DFT results

crystal	space group	case	functional	remark	result
borosilicate glass with a 4:15 molar ratio of boron to silicon (model composition Si$_{30}$B$_8$O$_{72}$)	-	reaction B-O + NH3 → B-NH2 + H-O of one molecule with one B-O bond, minimum over the sampled bonds of this type	r²SCAN+rVV10	this method missed its lab check on reaction energies; the glass is a bond-switching model	overall reaction energy from the free gas molecule and guest-free glass to the product (negative if downhill) -0.67 eV
GaN:Zn,Si (8.33 and 8.33 cat%, respectively), layered hexagonal structure with the layers fixed flat	-	fully relaxed, single Ga$_{40}$Zn$_4$Si$_4$N$_{48}$ SQS	HSE06 on r²SCAN+rVV10 geometries	not checked against measurements	highest occupied level relative to that of the wurtzite phase, aligned at the anions 0.14 eV; conduction-band offset relative to the wurtzite phase, aligned at the anions -0.04 eV
hexagonal GaN	-	molybdenum substitutional on gallium (Mo$_{Ga}$), charge state +3, free-carrier scattering neglected, directionally averaged	r²SCAN + T-matrix and Boltzmann transport	this method missed its lab check on dopants that give free carriers; the defect's scattering is probably a little low	defect concentration for a 10% reduction in lattice thermal conductivity at 300 K 5.6e+18 cm^-3; defect concentration for a 50% reduction in lattice thermal conductivity at 300 K 1.1e+20 cm^-3
gas-phase reaction Zr(allyl)(NMe2)3 → Zr(NMe2)3 + allyl	-	-	a collision-limit estimate on ωB97M(2)//PBE0-D3(BJ)	not checked against measurements	log₁₀ of the upper-bound high-pressure-limit rate coefficient in s⁻¹ at 200 °C -11.5; log₁₀ of the upper-bound high-pressure-limit rate coefficient in s⁻¹ at 300 °C -6.2; log₁₀ of the upper-bound high-pressure-limit rate coefficient in s⁻¹ at 400 °C -2.5
B$_4$Ir$_4$La	P4$_2$/n	at the r2SCAN equilibrium geometry	LAK	-	⟨v$_F$⟩ 3.76 ×10⁵ m/s
Si$_2$Ti	Fddd	carbon trapped by the titanium vacancy, 4 Si around C, vacancy creation plus C insertion, diamond and elemental Ti reservoirs	r²SCAN+rVV10 on rescaled r²SCAN geometries	not checked against measurements	heat of solution without zero-point correction 5.63 eV
free-standing (101) slab of polar orthorhombic (Pca21) ZrO$_2$ with 8 cation layers	-	[001] polar axis, NH groups replacing oxygen one for one, 3 per 37 Å² on each face, face polarity from the unrelaxed cut	PBEsol on r²SCAN+rVV10 geometries	not checked against measurements; the film left that phase as it relaxed, and what it became depends on the search	area-normalized excess energy ΔE/2A (average of both faces, relative to the crystal and free NH$_3$ and H$_2$O at 0 K) 2.757 J/m2; energy measured from bulk monoclinic (P21/c) and reservoirs of free NH$_3$ and H$_2$O at 0 K 849.9 meV per cation; energy per O-to-NH exchange on the clean film by reaction with NH$_3$ and loss of H$_2$O (products minus reactants) 0.751 eV
NH2 adsorbed on bare monoclinic HfO2(001)	-	coverage 0.95 per nm², intact	r²SCAN+rVV10	not checked against measurements; the surface is metastable, as it has a lower form	E$_{ad}$ (negative values indicate attraction to the surface) -1.80 eV